compound & symmetry & method & remark & result & measured \\
\hline
NiCu7 & Fm-3m & PET-OMat-S (machine-learned potential) & - & E$_{f}$ 0.00 eV/atom & - \\
Ca2Si & Fm-3m & M05 & - & calculated electronic band gap 1.70 eV & Ca2Si (Pnma): band gap 0.9 eV (298 K, from conductivity slope or optical absorption edge, not stated which) \\
BiTlAg$_{2}$Cl$_{6}$ & R3, #146 & MACE-MPA-0 (machine-learned potential) & - & E$_{f}$ -0.91 eV/atom & - \\
Y2La2ON3 & Pm & DFT-HSE06 & - & E$_{f}$ -1.97 eV/atom & - \\
InAlCdS$_{4}$ & I$\bar{4}$, #82 & N12-SX & - & mean atomic volume 24.9 A^3/atom & - \\
BaCo2C2 & I4/mmm & DFT-r2SCAN & - & E$_{f}$ -0.04 eV/atom & - \\
ZnMg$_{3}$O$_{2}$S$_{2}$ & C2, #5 & rMS-RPBEl & doubtful & m$_{h}$* (harmonic average over directions) 4.428 mₑ & - \\
Al4TiO8 & C2/m & rigid-ion Morse (force field) & - & G$_{VRH}$ 92.58 GPa; Young's modulus E in the Hill approximation 239.3 GPa; VRH Poisson's ratio 0.292; polycrystalline P-wave velocity 9.251 km/s; polycrystalline shear wave velocity 5.011 km/s; θ$_{D}$ from elastic constants 777.1 K & - \\